{"formula": "RuCuAl3", "sg": "I4mm", "case": "(110) surface, 4.4 Å film", "xc": "DFT (r2SCAN)", "⟨dNN⟩ [Å]": 2.555, "film thickness measured between the outermost atomic centers [Å]": 2.403, "minimum distance between any two atoms [Å]": 2.511}
{"formula": "Ta-Nb-Ru compound TaNb₂Ru₅", "sg": "Pbam", "case": "(100) surface plane, thickness t = 10.8 Å", "xc": "DFT (r2SCAN)", "⟨dNN⟩ [Å]": 2.564, "film thickness measured between the outermost atomic centers [Å]": 9.726, "minimum distance between any two atoms [Å]": 2.412}
{"formula": "Nb-Mo-Ga compound Nb₂MoGa₂", "sg": "P4/mbm", "case": "(101) surface plane, thickness t = 6.2 Å", "xc": "DFT (r2SCAN)", "⟨dNN⟩ [Å]": 2.572, "film thickness measured between the outermost atomic centers [Å]": 5.229, "minimum distance between any two atoms [Å]": 2.508}
{"formula": "Ti-Ru-Ni-Al compound TiRu₂Ni₃Al₄", "case": "slab model of the (110) surface, thickness ~8 Å, Ag replacing the outermost Al atoms", "xc": "DFT-PBEsol", "⟨dNN⟩ [Å]": 2.459, "vertical distance between the top and bottom atoms [Å]": 8.032, "separation between a replacement atom and the closest atom in the rest of the thin film [Å]": 2.567}
{"formula": "TbZrSb", "sg": "I4/mmm", "case": "(100) surface, 4.2 Å film", "xc": "DFT-PBEsol", "⟨dNN⟩ [Å]": 3.007, "film thickness measured between the outermost atomic centers [Å]": 2.155, "minimum distance between any two atoms [Å]": 2.979}
{"formula": "CaMgAgGa", "sg": "F-43m", "case": "(110) surface, 4.9 Å film", "xc": "DFT (r2SCAN)", "⟨dNN⟩ [Å]": 2.845, "film thickness measured between the outermost atomic centers [Å]": 3.371, "minimum distance between any two atoms [Å]": 2.798}
{"formula": "Y-Zn-Sn compound YZnSn₂", "sg": "P4/nmm", "case": "(100) surface plane, thickness t = 4.3 Å", "xc": "DFT (r2SCAN)", "⟨dNN⟩ [Å]": 2.769, "film thickness measured between the outermost atomic centers [Å]": 3.140, "minimum distance between any two atoms [Å]": 2.610}
{"formula": "Fe3B2", "sg": "P4/mbm", "case": "(101) surface, 7.5 Å film", "xc": "DFT-PBEsol", "⟨dNN⟩ [Å]": 1.974, "film thickness measured between the outermost atomic centers [Å]": 6.741, "minimum distance between any two atoms [Å]": 1.778}